Calculated properties

As measured, NbC (Fm-3m) has a C44 of 150 GPa (rock salt, single crystal), a Poisson's ratio of 0.227 and a Debye temperature of 761 K (calorimetric, per gram-atom basis, average or preferred value, low-temperature heat capacity). r2SCAN+rVV10 gives rock salt niobium(IV) carbide (Fm-3m, No. 225) a c44 of 173.4 GPa, a νH of 0.231, a longitudinal acoustic velocity (polycrystalline average) of 8.799 km/s, a S-wave velocity of the polycrystalline material of 5.206 km/s and a θD^el of 762.9 K.
HSE06 gives an isolated sheet of Mo2SeTe3 (uniaxial strain of +0.5% parallel to the shortest primitive vector) a calculated bandgap of 1.6 eV.
LAK predicts that TlLiBr2 (P4/mmm, No. 123) (remark: doubtful: it includes the strain energy of another functional's geometry) has a formation energy from the elements of -1.3 eV atom⁻¹.
PBEsol predicts that an isolated sheet of Ta2PdS5Se (uniaxial strain of +2% parallel to the shortest primitive vector) (remark: doubtful) has a work function Φ of 5.5 eV.
rigid-ion Morse (force field) predicts that TiZrCa2O6 (P4/mmm, No. 123) (under an applied pressure of 9 GPa) has a mean atomic volume of 12 Å3/atom.
Experiment gives SiO2 (hexagonal quartz-like) a density of 2.65 g/cm³. PBE predicts that silicon dioxide (SiO2) (C2, No. 5) has a unit-cell edge length a of 7.661 Å, a unit-cell edge length b of 12.05 Å, a unit cell dimension c of 4.959 Å, a density of 1.903 g cm⁻³, a mean nearest-neighbour (NN) spacing of 1.627 Å and an angle β between the conventional lattice vectors a and c of 113.7 deg.
HSE06@PBE gives an isolated sheet of GeSb2Se4 (biaxial in-plane strain ε = -0.75%) (remark: doubtful) an ionisation energy of 5.0 eV.
PBEsol predicts that GaNi2Sb (Pmn21, No. 31) (+2.4% (001) biaxial strain) has a mean atomic volume of 15 Å3/atom.